DFT results

r2SCAN+rVV10 run on NiAs2S4 (Pnma) finished: volume = 20.6 Å³ per atom
r²SCAN run on NaFeSe₂ (P3m1, trigonal) finished: largest atomic moment = 3.44 μB, magnetisation = 0.00 T, lead of parallel spins over the best other order = -205 meV per magnetic atom
HSE run on CuZnGaSe₂S (C222, orthorhombic) finished: volume = 21.3 Å³ per atom
PBEsol+DMFT at 600 K with a fixed double counting, paramagnetic run on Co₄Pd (R3̄m, rhombohedral), double counting: fixed, bands: pbesol, kelvin: 600 finished: paramagnet's gap by DMFT = 0.0 eV, mass enhancement by DMFT = 2.44, electronic heat capacity coefficient γ by DMFT, per formula unit = 77.4 mJ/(mol K²), paramagnet's largest lasting local moment along one axis by DMFT = 1.05 μB, largest instantaneous local moment along one axis by DMFT = 1.71 μB
r2SCAN+rVV10 run on CdBr2 (I41/amd), no spin finished: density = 5.08 g/cm³, cohesive energy = 2.41 eV/atom; vs expt.: CdBr2 (C19, R-3m): density = 5.192 g/cm³; CdBr2 (R-3m): cohesive energy = 2.27 eV per atom
r²SCAN run on ScIn4N5 (Pmc21) finished: formation energy = -0.46 eV per atom
r²SCAN run on VCr₂Cu (P4/nmm, tetragonal) finished: volume = 12.5 Å³ per atom
r2SCAN+rVV10 run on AlZrMoS₅ (P1, triclinic) finished: formation energy = -1.25 eV per atom
r²SCAN run on BaPd₅Bi₃(001) surface (Cmcm, orthorhombic) finished: work function = 2.85 eV
GGA-PBEsol run on MnFe₂B(121) surface (Pnma, orthorhombic) finished: surface energy = 3.30 J/m²
r²SCAN run on AgGe₄As₃(111) surface (P4̄3m, cubic) finished: surface energy = 0.44 J/m²
r2SCAN+rVV10 run on HfZnP (Pnma, orthorhombic) finished: density = 9.56 g/cm³, energy above competing phases = 347 meV/atom, cohesive energy = 4.60 eV/atom, states at Fermi level = 0.36 per eV per atom
spin-polarised G0W0 from HSE06 (with r2SCAN+U's spin-orbit coupling added) run on MgMn₂F₆ (P4₂/mnm, tetragonal), start: HSE06 finished: band gap by G0W0 from HSE06 with spin-orbit coupling = 7.85 eV, splitting of the conduction edge between the spins by G0W0 from HSE06 with spin-orbit coupling = 0.00 eV, margin from the conduction edge up to the lowest empty d level by G0W0 from HSE06 with spin-orbit coupling = 2.35 eV
r²SCAN run on Ge₃SiO₈ (C2/m, monoclinic) finished: calculated least direct gap = 3.22 eV
r²SCAN run on Ru3Ge (P21) finished: volume = 13.9 Å³ per atom
r2SCAN+U run on FePO4 (Cmcm) finished: density = 3.85 g/cm³, energy above competing phases = -21 meV/atom; vs expt.: density = 3.84 g/cm³ (ε, metastable high-pressure polymorph)
r²SCAN run on GaRuNbO₆ (P1̄, triclinic) finished: largest atomic moment = 1.00 μB, magnetisation = 0.01 T, size of the spin polarisation at Fermi level = 41 %
r²SCAN run on V₄Mn₃C₂ (I4/mmm, tetragonal) finished: volume = 11.4 Å³ per atom
r²SCAN run on ZnPd₂SiO₅ (P222₁, orthorhombic) finished: magnetic moment = 0.00 μB per atom
r²SCAN run on LaSc2N3 (Immm) finished: volume = 14.2 Å³ per atom
r2SCAN+rVV10 run on Ge2Se3 (C2/m), no spin finished: volume = 27.9 Å³ per atom
r2SCAN+rVV10 run on Cu₅Te₂F (P1̄, triclinic) finished: volume = 17.4 Å³ per atom
r²SCAN run on CuV₈O₂₀ (Amm2, orthorhombic) finished: density = 3.49 g/cm³, energy above competing phases = 21 meV/atom, cohesive energy = 5.77 eV/atom
r²SCAN run on In₄C (P4̄3m, cubic) finished: formation energy = 0.61 eV per atom